Compound, Symmetry, Method, Result
Sc-Pt-In-Al compound Sc2Pt4InAl, "P-3m1, No. 164", r2SCAN meta-GGA, N(EF) including spin-orbit coupling 0.54 per eV per atom
uranium iron carbide U3Fe2C5, "I4/mmm, No. 139", r2SCAN meta-GGA, N(EF) including spin-orbit coupling 0.94 per eV per atom
lanthanum silver antimonide LaAgSb2, "P4/nmm, No. 129", r2SCAN+rVV10, N(EF) including spin-orbit coupling 0.16 per eV per atom
sodium cerium neptunium nitride Na3CeNp2N6, "C2/m, No. 12", r2SCAN meta-GGA, N(EF) including spin-orbit coupling 0.10 per eV per atom
yttrium hafnium antimonide Y5HfSb6, "C2/m, No. 12", r2SCAN+rVV10, N(EF) including spin-orbit coupling 0.22 per eV per atom
La-Au-In compound La2Au2In, "P4/mbm, No. 127", r2SCAN meta-GGA, N(EF) including spin-orbit coupling 0.65 per eV per atom
Ta-Al compound TaAl, "Cmmm, No. 65", r2SCAN meta-GGA, N(EF) including spin-orbit coupling 0.31 per eV per atom; E_coh with spin-orbit coupling 5.83 eV atom⁻¹
Y-Sc-Hf compound YSc4Hf, "Amm2, No. 38", r2SCAN meta-GGA, N(EF) including spin-orbit coupling 1.19 per eV per atom; E_coh with spin-orbit coupling 4.30 eV atom⁻¹
Y-Rh-Sn compound Y4Rh7Sn6, "Im-3m, No. 229", r2SCAN meta-GGA, N(EF) including spin-orbit coupling 0.49 per eV per atom
Ca2Pt2Al3, C2/m, r2SCAN meta-GGA, N(EF) including spin-orbit coupling 0.32 per eV per atom; E_coh with spin-orbit coupling 4.56 eV atom⁻¹
SrScBi3, Pbcm, r2SCAN+rVV10, N(EF) including spin-orbit coupling 0.47 per eV per atom
Hf2Cu3Ga4, Cmce, r2SCAN meta-GGA, N(EF) including spin-orbit coupling 0.30 per eV per atom